First-principles data

PdGa2O5 (P2/m) by DFT (r2SCAN) => heat of formation -1.46 eV/atom
Lu3Sc5Ni8 (No. 221), (321)-oriented surface, ISPIN = 1 by DFT (r2SCAN) => surface energy γ 1.52 J/m^2
ZnAl2S4 (No. 4), (001)-oriented surface by DFT (r2SCAN) => ionization potential (IP) 6.97 eV
LiAlH4 (No. 60) by DFT (r2SCAN) (remark: the crystal is unstable) => reaction energy for H2 evolution 0.18 eV per molecule